First-principles data

r2SCAN+rVV10 predicts that Mo(110) on HfO2(−111) (baddeleyite structure) has an interfacial separation of 1.54 Å. r2SCAN+rVV10 predicts that the In(101)/Li3PO4(110) interface has an interfacial separation of 2.70 Å. r2SCAN+rVV10 predicts that the Fe(110)/CaF2(110) interface has an interfacial separation of 2.35 Å. r2SCAN+rVV10 gives the Ag(001)/rutile-type GeO2(110) interface an interfacial separation of 2.01 Å. r2SCAN+rVV10 predicts that the Pt(001)/MgSiN2(100) interface has an interfacial separation of 2.02 Å. r2SCAN+rVV10 predicts that Cd(0001) on AlF3(10−10) (rhombohedral trifluoride structure) has an interfacial separation of 2.70 Å. r2SCAN+rVV10 gives Bi(0001) on WO2(100) (tugarinovite structure) an interfacial separation of 2.32 Å. r2SCAN+rVV10 predicts that Os(0001) on LaScO3(010) (orthorhombic perovskite structure) has an interfacial separation of 2.11 Å. r2SCAN+rVV10 gives Pt3Sn(111) on SrO(110) (rock salt structure) an interfacial separation of 2.52 Å. r2SCAN+rVV10 gives the TiN(001)/LiAlO2(100) interface an interfacial separation of 2.05 Å. r2SCAN+rVV10 gives CuPd(110) on NbSi2(0001) (C40 structure) an interfacial separation of 2.06 Å. r2SCAN+rVV10 gives the W(110)/Hf-ended SrHfO3(010) interface an interfacial separation of 2.15 Å.